Calculated properties

cubic Tl3VSe4 [I-43m, cubic] | r2SCAN+rVV10 | bulk modulus: 28 GPa
tetragonal BaAg2C4 [P4/mmm, tetragonal] | r2SCAN+rVV10 | bulk modulus: 41 GPa
orthorhombic PrNiSi2 [Cmcm, orthorhombic] | DFT-PBE | bulk modulus: 114 GPa
orthorhombic GdIr4B [Cmmm, orthorhombic] | DFT-r2SCAN | bulk modulus: 250 GPa